Within r²SCAN, with independent particles, YGaAl [P6_3/mmc] is found to have an extinction coefficient κ of the film at a wavelength of 365 nm of 2.76 and a real part of the film's complex refractive index at 365 nm of 2.65. Within r²SCAN, with independent particles, Mo3Al2Ge4 [C2] is found to have an extinction coefficient κ of the film at a wavelength of 365 nm of 2.46 and a real part of the film's complex refractive index at 365 nm of 3.88. Within r²SCAN with the gap of HSE06, with independent particles, diamond cubic Si [Fd-3m] is found to have an extinction coefficient κ of the film at a wavelength of 365 nm of 0.37 and a real part of the film's complex refractive index at 365 nm of 5.13. Within r²SCAN, with independent particles, vanadium hemicarbide (V2C) [P4_2/mnm] is found to have an extinction coefficient κ of the film at a wavelength of 365 nm of 2.64 and a real part of the film's complex refractive index at 365 nm of 2.67. Within r²SCAN, with independent particles, Y3Pt3InSb2 [Imm2] is found to have an extinction coefficient κ of the film at a wavelength of 365 nm of 1.93 and a real part of the film's complex refractive index at 365 nm of 2.88. Hf2Zr2Os2PdPtSb4 [C2] was studied in r²SCAN with the gap of HSE06, with independent particles, where its extinction coefficient κ of the film at a wavelength of 365 nm equals 2.77 and its real part of the film's complex refractive index at 365 nm equals 4.09. NiPdO3 [R-3] was studied in r²SCAN+U with the gap of HSE06, with independent particles, where its extinction coefficient κ of the film at a wavelength of 365 nm equals 1.64 and its real part of the film's complex refractive index at 365 nm equals 4.01. CaBi6S4 [P-3m1] was studied in r²SCAN, with independent particles, where its extinction coefficient κ of the film at a wavelength of 365 nm equals 2.71 and its real part of the film's complex refractive index at 365 nm equals 3.62. Within r²SCAN, with independent particles, In3SeS3 [I-43m] is found to have an extinction coefficient κ of the film at a wavelength of 365 nm of 1.21 and a real part of the film's complex refractive index at 365 nm of 3.62. MnCuSi2P4 [I-4] was studied in r²SCAN, with independent particles, where its extinction coefficient κ of the film at a wavelength of 365 nm equals 1.55 and its real part of the film's complex refractive index at 365 nm equals 3.50. Within r²SCAN, with independent particles, TiTaRe2 [Fm-3m] is found to have an extinction coefficient κ of the film at a wavelength of 365 nm of 2.64 and a real part of the film's complex refractive index at 365 nm of 4.08. Within r²SCAN+U with the gap of HSE06, with independent particles, NiPd4O5 [P42/m] is found to have an extinction coefficient κ of the film at a wavelength of 365 nm of 1.28 and a real part of the film's complex refractive index at 365 nm of 3.36. Ta7WGe8As8 [P4mm] was studied in r²SCAN, with independent particles, where its extinction coefficient κ of the film at a wavelength of 365 nm equals 2.59 and its real part of the film's complex refractive index at 365 nm equals 4.08. Rh2WO6 [P321] was studied in r²SCAN+U with the gap of HSE06, with independent particles, where its extinction coefficient κ of the film at a wavelength of 365 nm equals 1.29 and its real part of the film's complex refractive index at 365 nm equals 3.45. ZrRu3C [Pm-3m] was studied in r²SCAN, with independent particles, where its extinction coefficient κ of the film at a wavelength of 365 nm equals 4.62 and its real part of the film's complex refractive index at 365 nm equals 4.25. NaCoRh2O5 [Cmcm] was studied in r²SCAN+U with the gap of HSE06, with independent particles, where its extinction coefficient κ of the film at a wavelength of 365 nm equals 0.93 and its real part of the film's complex refractive index at 365 nm equals 3.04.